DFT results

Crystal & System & Theory & Remark & Result \\
\hline
amorphous Si2N2O with 1.7 NH2, 3.4 OH and 3.4 NH per nm² & bis(ethylcyclopentadienyl)ruthenium adsorbed on a full inhibitor layer of (dimethylamino)trimethylsilane (bound by SiMe3(NMe2) + H* → SiC3H9* + C2H7N; 2.5 per nm²), less one molecule per cell,, 1.18 nm² cell & transition-state theory on HSE06-D3(BJ)//r2SCAN+rVV10 & not checked against measurements; one patch of a glass that a learned potential made; the slab has a lower form; with estimated vibrations & Arrhenius activation energy of molecular desorption (250 °C) 0.70 eV; log10 of the rate constant of molecular desorption in s⁻¹ (150 °C) 9.9; log10 of the rate constant of molecular desorption in s⁻¹ (250 °C) 11.5; log10 of the rate constant of molecular desorption in s⁻¹ (350 °C) 12.6 \\
amorphous SiO$_2$ with 4.1 OH/nm² & (ethylcyclopentadienyl)(pyrrolyl)ruthenium adsorbed on a full inhibitor layer of (dimethylamino)trimethylsilane (bound by SiMe3(NMe2) + H* → SiC3H9* + C2H7N; 2.8 per nm²), less one molecule per cell,, 1.45 nm² supercell & transition-state theory on r2SCAN+rVV10 & not checked against measurements; one patch of a glass that a learned potential made; the slab has a lower form; with estimated vibrations & Arrhenius activation energy of molecular desorption (250 °C) 0.62 eV; log10 of the prefactor of molecular desorption in s⁻¹ (250 °C) 18.0; log10 of the rate constant of molecular desorption in s⁻¹ (150 °C) 10.5; log10 of the rate constant of molecular desorption in s⁻¹ (250 °C) 11.9; log10 of the rate constant of molecular desorption in s⁻¹ (350 °C) 12.9 \\
bare W(110) slab & tetrakis(dimethylamido)hafnium adsorbed on a full inhibitor layer of phenylphosphonic acid (bound by PhPO3H2 → PC6H6O3* + ½ H2; 2.0 per nm²), less one molecule per cell,, 1.48 nm² supercell & transition-state theory on optB88-vdW//r2SCAN+rVV10 & not checked against measurements; with estimated vibrations & Arrhenius activation energy of molecular desorption (250 °C) 2.16 eV; log10 of the rate constant of molecular desorption in s⁻¹ (150 °C) -2.1; log10 of the rate constant of molecular desorption in s⁻¹ (250 °C) 2.8; log10 of the rate constant of molecular desorption in s⁻¹ (350 °C) 6.2 \\
clean TiN(100) & bis(N,N'-diisopropylacetamidinato)cobalt adsorbed, 1.78 nm² supercell & transition-state theory on rev-vdW-DF2//r2SCAN+rVV10 & not checked against measurements; the adsorbed molecule has a nearly broken bond & Arrhenius activation energy of molecular desorption (250 °C) 2.79 eV; log10 of the rate constant of molecular desorption in s⁻¹ (150 °C) -9.7; log10 of the rate constant of molecular desorption in s⁻¹ (250 °C) -3.3; log10 of the rate constant of molecular desorption in s⁻¹ (350 °C) 1.0; log10 of the rate constant of molecular desorption in s⁻¹ (450 °C) 4.0 \\
Mo native oxide, modeled as a-MoO$_3$ with 4.1 OH/nm² & H2O adsorbed on a full inhibitor layer of acetic acid (bound by AcOH + OH* → C2H3O2* + H2O; 4.1 per nm²), 1.46 nm² supercell & transition-state theory on r2SCAN+rVV10 & this method missed its lab check on layers' densities and losses; one patch of a glass that a learned potential made & Arrhenius activation energy of molecular desorption (250 °C) 0.34 eV; log10 of the prefactor of molecular desorption in s⁻¹ (250 °C) 15.0; log10 of the rate constant of molecular desorption in s⁻¹ (150 °C) 10.9; log10 of the rate constant of molecular desorption in s⁻¹ (250 °C) 11.7; log10 of the rate constant of molecular desorption in s⁻¹ (350 °C) 12.2; log10 of the rate constant of molecular desorption in s⁻¹ (450 °C) 12.6 \\
amorphous Al2O3 with 7.2 OH per nm², carrying the product of O-H* + Ru(acac)2(CO)2 → O-Ru(acac)(CO)2* + Hacac & H2 adsorbed, 2.22 nm² supercell & transition-state theory on HSE06-D3(BJ)//r2SCAN+rVV10 & not checked against measurements; one patch of a glass that a learned potential made; the slab has a lower form & Arrhenius activation energy of molecular desorption (250 °C) 0.60 eV; log10 of the rate constant of molecular desorption in s⁻¹ (150 °C) 8.3; log10 of the rate constant of molecular desorption in s⁻¹ (250 °C) 9.7; log10 of the rate constant of molecular desorption in s⁻¹ (350 °C) 10.6; log10 of the rate constant of molecular desorption in s⁻¹ (450 °C) 11.3 \\
a-Si$_3$N$_4$ (F: 4.3 nm⁻², NH: 4.3 nm⁻²) & bis(ethylcyclopentadienyl)ruthenium adsorbed, 1.16 nm² supercell & transition-state theory on r2SCAN+rVV10 & not checked against measurements; crowded by its periodic images; one patch of a glass that a learned potential made; the slab has a lower form & Arrhenius activation energy of molecular desorption (250 °C) 0.76 eV; log10 of the prefactor of molecular desorption in s⁻¹ (250 °C) 17.3; log10 of the rate constant of molecular desorption in s⁻¹ (150 °C) 8.2; log10 of the rate constant of molecular desorption in s⁻¹ (250 °C) 10.0; log10 of the rate constant of molecular desorption in s⁻¹ (350 °C) 11.1; log10 of the rate constant of molecular desorption in s⁻¹ (450 °C) 12.0 \\
(0001) surface of wurtzite CoO bearing 5.7 bridging OH groups per square nanometre, representing cobalt native oxide & Mo(C6H6)2 adsorbed, 1.40 nm² supercell & transition-state theory on HSE06-D3(BJ)//r2SCAN+rVV10 & not checked against measurements; a structure isn't fully relaxed & Arrhenius activation energy of molecular desorption (250 °C) 0.67 eV; log10 of the rate constant of molecular desorption in s⁻¹ (150 °C) 8.5; log10 of the rate constant of molecular desorption in s⁻¹ (250 °C) 10.1; log10 of the rate constant of molecular desorption in s⁻¹ (350 °C) 11.1; log10 of the rate constant of molecular desorption in s⁻¹ (450 °C) 11.8 \\
amorphous Ta$_2$O$_5$ with 4.7 OH/nm² & tricarbonyl(trimethylenemethane)ruthenium adsorbed on a full inhibitor layer of butylphosphonic acid (bound by BuPO3H2 + OH* → PC4H10O3* + H2O; 4.7 per nm²), less one molecule per cell,, 1.27 nm² supercell & transition-state theory on optB88-vdW//r2SCAN+rVV10 & not checked against measurements; one patch of a glass that a learned potential made; the reference layer relaxed to a lower form; the slab has a lower form; with estimated vibrations & Arrhenius activation energy of molecular desorption (250 °C) 0.77 eV; log10 of the rate constant of molecular desorption in s⁻¹ (150 °C) 8.3; log10 of the rate constant of molecular desorption in s⁻¹ (250 °C) 10.1; log10 of the rate constant of molecular desorption in s⁻¹ (350 °C) 11.3 \\
wurtzite ZnO(0001) surface hydroxylated with 5.6 OH/nm² at bridging sites & MoF6 adsorbed, 1.08 nm² supercell & transition-state theory on ωB97M-V//r2SCAN+rVV10 & not checked against measurements; includes a rearrangement of the surface; the polar slab has an unscreened field & Arrhenius activation energy of molecular desorption (250 °C) 3.25 eV; log10 of the rate constant of molecular desorption in s⁻¹ (150 °C) -21.4; log10 of the rate constant of molecular desorption in s⁻¹ (250 °C) -13.9; log10 of the rate constant of molecular desorption in s⁻¹ (350 °C) -8.9; log10 of the rate constant of molecular desorption in s⁻¹ (450 °C) -5.3 \\
Ru(0001) surface with a full monolayer of hydrogen adsorbed at fcc sites & tetrakis(dimethylamido)hafnium adsorbed, 1.01 nm² supercell & transition-state theory on rev-vdW-DF2//r2SCAN+rVV10 & not checked against measurements; another reaction may be faster & Arrhenius activation energy of molecular desorption (250 °C) 0.82 eV; log10 of the rate constant of molecular desorption in s⁻¹ (150 °C) 10.4; log10 of the rate constant of molecular desorption in s⁻¹ (250 °C) 12.3 \\
amorphous HfO2 with 6.7 OH per nm² & tetrakis(dimethylamido)hafnium adsorbed on a full inhibitor layer of phenylphosphonic acid (bound by PhPO3H2 + OH* → PC6H5O3* + H* + H2O; 3.3 per nm²), 1.19 nm² cell & transition-state theory on HSE06-D3(BJ)//r2SCAN+rVV10 & not checked against measurements; one patch of a glass that a learned potential made; with estimated vibrations & Arrhenius activation energy of molecular desorption (250 °C) 0.94 eV; log10 of the rate constant of molecular desorption in s⁻¹ (150 °C) 7.8; log10 of the rate constant of molecular desorption in s⁻¹ (250 °C) 10.0; log10 of the rate constant of molecular desorption in s⁻¹ (350 °C) 11.4 \\
bare Mo(110) slab & AlCl3 adsorbed on a full inhibitor layer of (dimethylamino)trimethylsilane (bound by SiMe3(NMe2) → SiC5H14N* + ½ H2; 2.0 per nm²), less one molecule per cell,, 1.54 nm² supercell & transition-state theory on rev-vdW-DF2//r2SCAN+rVV10 & not checked against measurements; with estimated vibrations & Arrhenius activation energy of molecular desorption (250 °C) 2.79 eV; log10 of the rate constant of molecular desorption in s⁻¹ (150 °C) -16.3; log10 of the rate constant of molecular desorption in s⁻¹ (250 °C) -9.9; log10 of the rate constant of molecular desorption in s⁻¹ (350 °C) -5.7 \\
MoOCl$_4$-reacted AlN(0001) (N-H* → N-MoOCl$_3$*, HCl byproduct) with an initial termination of NH$_2$ on 3/4 and NH$_3$ on 1/4 of the top Al sites & H2 adsorbed, 1.00 nm² supercell & transition-state theory on r2SCAN+rVV10 & not checked against measurements; the polar slab has an unscreened field; the precursor's own reaction is doubtful & Arrhenius activation energy of molecular desorption (250 °C) 0.01 eV \\
bare Rh(111) slab & bis(ethylcyclopentadienyl)ruthenium adsorbed on a full inhibitor layer of aniline (bound by aniline → C6H6N* + ½ H2; 3.0 per nm²), 0.99 nm² supercell & transition-state theory on rev-vdW-DF2//r2SCAN+rVV10 & not checked against measurements; crowded by its periodic images; its electronic state is in doubt; r2SCAN+rVV10's magnetism here may be an artefact; with estimated vibrations & Arrhenius activation energy of molecular desorption (250 °C) 0.95 eV; log10 of the rate constant of molecular desorption in s⁻¹ (150 °C) 6.9; log10 of the rate constant of molecular desorption in s⁻¹ (250 °C) 9.1; log10 of the rate constant of molecular desorption in s⁻¹ (350 °C) 10.5 \\
bare Cu(110) slab & MoO2Cl2 adsorbed on a full inhibitor layer of aniline (bound by aniline → C6H6N* + ½ H2; 3.7 per nm²), 1.08 nm² supercell & transition-state theory on optB88-vdW//r2SCAN+rVV10 & not checked against measurements; it binds more strongly between the inhibitors; rates may be too high at low temperature; with estimated vibrations & Arrhenius activation energy of molecular desorption (400 °C) 0.64 eV; log10 of the rate constant of molecular desorption in s⁻¹ (250 °C) 10.2; log10 of the rate constant of molecular desorption in s⁻¹ (400 °C) 11.6; log10 of the rate constant of molecular desorption in s⁻¹ (550 °C) 12.5 \\